Within ωB97M-V//ωB97X-D3(BJ), the gas-phase electron-impact dissociative ionization e + Rh(C2H4)(CO) → Rh(C2H4)⁺ + CO + 2e (remark: not checked against measurements) is found to have a thermochemical threshold energy at 0 K of 8.56 eV. the gas-phase dissociative ionization e⁻ + Ge(SMe)4 → Ge(SMe)3⁺ + SMe + 2 e⁻ was studied in B2GP-PLYP-D3(BJ)//ωB97X-D3(BJ) (remark: not checked against measurements), where its thermochemical threshold energy at 0 K equals 9.33 eV.